Calculated properties

Q: What does BLYP give for the B4N2AsP (11-20) surface (space group R3m) (thickness t = 5.9 Å)?
A: The electron affinity is 3.73 eV.

Task: estimate the DFT (PBEsol) result for the Li3Cd (110) surface (space group Fm-3m) (thickness t = 7.0 Å).
Answer: mean distance to the nearest neighbour 2.762 Å, distance between the film's outermost nuclei 4.698 Å and shortest distance between two atoms 2.704 Å

Task: estimate the revPBE result for the (11-20) surface of HfMoN2 (space group P-6m2) (4.4 Å film) (remark: doubtful: it includes the strain energy of another functional's geometry).
Answer: surface energy 2.20 J/m²

Q: What does r2SCAN meta-GGA give for a nanosheet of MoSeS (space group C2/m) (1L) (remark: doubtful: it includes the strain energy of another functional's geometry)?
A: The energy of formation is -0.85 eV per atom.

Q: What does HSE06@PBE give for a nanosheet of SnGeSeTe (space group Pmc2_1) (1L) (remark: doubtful)?
A: The ionization potential is 4.35 eV.

Task: estimate the LAK result for a sheet of Ge4H.
Answer: ionization potential 4.53 eV

Q: What does r²SCANh give for a V_In^{×} center (site 3 of 3) in ordered In0.75Al0.25N (space group P3m1) (32-site supercell)?
A: The calculated widest gap near the Fermi level is 0.975 eV, the calculated gap between filled and empty levels is 0.975 eV, the net spin moment of the cell is 3 μB and the largest spin moment on one atom is 0.680 μB.

Q: What does DFT (PBEsol) give for ScVAl2Sb2 (space group F222)?
A: The lattice constant a is 5.318 Å, the lattice constant b is 9.055 Å, the lattice constant c is 9.293 Å, the density is 5.839 g/cm³, the mean distance to the nearest neighbour is 2.766 Å and the mean distance from V to its 14 nearest neighbours is 3.102 Å.